Simulation summary

[DD-RSH-CAM] LaPdSbO6 [P312], Zr on La's site: transition level above valence band (+1/0) = 2.82 eV, transition level below conduction band (+1/0) = 2.06 eV